Calculated properties

[AM05] Nb3Pd (Cmmm) (remark: doubtful: it includes the strain energy of another functional's geometry): ΔE relative to Pm-3n = -8.30 meV/atom
[HLE16] K2SbO3F (I4mm): average ε∞ = 2.950, directionally averaged long-wavelength refractive index = 1.717
[WC] Ag2LuGaSe4 (I-4): formation energy = -0.67 eV atom⁻¹
[EAM (force field)] TaPt (P4/mmm) (remark: doubtful: it relaxed to a cell whose proportions differ from the given one's by over 8%): volume = 16.6 Å³ per atom
[HSE06 hybrid DFT] RhCu5 (P4/mmm): formation energy = 0.04 eV atom⁻¹
[r2SCAN meta-GGA] Ba2SrCa (Cmmm): lattice parameter a = 5.039 Å, b lattice parameter = 6.693 Å, unit-cell edge length c = 13.38 Å, density = 2.960 g cm⁻³, nearest-neighbor distance averaged over all atoms = 4.117 Å
[WC] Co2Pt3Cu (P4/mmm): total magnetic moment per atom = 0.80 μ_B/atom
[DFT-LDA] Ba2HgAuAs2 (P-6m2): formation energy = -0.82 eV atom⁻¹
[mBEEF] ordered In0.6Al0.4As (I-4m2), constrained to the In3Al2P5 lattice: calculated minimum direct energy gap = 1.343 eV
[MACE-MPA-0 (machine-learned potential)] K3NaMoWO8 (P3m1), +1% strain applied along the [11-20] axis (remark: doubtful: the cells may differ in a second way, such as a distortion that only some of them made, so their differences needn't come from the stated change; without LO-TO splitting): ω_max(Γ) = 878 cm^-1
[vdW-DF2] Ag2GeS3 (Cmc21): formation energy = -0.34 eV atom⁻¹; vs experiment: formation enthalpy = -198 kJ/mol (298 K, EMF)
[BEEF-vdW] Ag2ZnSiS2TeSe (Cm): bulk elastic modulus = 44 GPa
[r²SCAN+rVV10] Ge2PtSe5S (Cm): hole conductivity effective mass (directional harmonic mean) = 0.505 m₀, highest Gamma-point phonon wavenumber of the calculated cell = 319.6 cm^-1, ΔH_mix relative to Ge2PtS6 (C2/m) and Ge2PtSe6 (C2/m) = 9.726 meV/atom
[r2SCAN meta-GGA] Na2CaHfTe4 (P2/m), (001) in-plane biaxial strain of -1.6%: frequency of the lowest Γ-point optical mode (negative values denote imaginary frequencies) = 50.43 cm^-1
[r2SCAN meta-GGA] LiIn2AlCl6 (Fm-3m): calculated minimum direct energy gap = 3.693 eV
[r2SCAN meta-GGA] Zr2VMoGa2 (P-4m2): formation energy = -0.48 eV atom⁻¹